First-principles data

sapphire (aluminum oxide), O interstitial, charge -1, spin 1/2, about C2 symmetry, nucleus: Al with 6 O at 1.86 to 1.99 Å, 2.78 Å from the atom with the most spin, mean of 2 alike by DD-PBE0 on HSE06 geometries (remark: this charge is never the stable one; the sign means little, as η is near 1) → ²⁷Al nuclear quadrupole coupling constant (NQCC) -1.24 MHz